zircon (ZrSiO4), vanadium atom occupying a zirconium lattice site | DFT-r2SCAN | Bader charge of the V atom in charge state +1: 2.39 e | Bader charge of the V atom in charge state 0: 2.27 e | Bader charge of the V atom in charge state -1: 2.03 e | Bader charge of the V atom in charge state -2: 1.60 e
alpha-Al2O3 [R-3c], Co on Al's site, net spin 1 μB at charge +1 and 0 μB at charge 0 | HISS | mass-weighted structural difference ΔQ = (Σ mi ΔR_i²)^½ between charge states +1 and 0: 0.82 amu^½ Å | peak atomic displacement for the +1/0 charge-state pair: 0.06 Å